crystal	symmetry	case	theory	surface energy per unit area [J/m2]
V3W2Mo3	Immm	(100)-oriented surface, 6.1 Å thick film	r2SCAN	3.5